{"compound": "the gas-phase reaction Ir(hfac)(chd) → Ir(hfac) + chd", "system": "chd: 1,3-cyclohexadiene, hfac: hexafluoroacetylacetonato", "method": "a collision-limit estimate on ωB97M(2)//PBE0-D3(BJ)", "remark": "not checked against measurements", "upper-limit estimate of log10(k∞ / s⁻¹) at T = 200 °C": -28.6, "upper-limit estimate of log10(k∞ / s⁻¹) at T = 300 °C": -20.0, "upper-limit estimate of log10(k∞ / s⁻¹) at T = 400 °C": -14.1}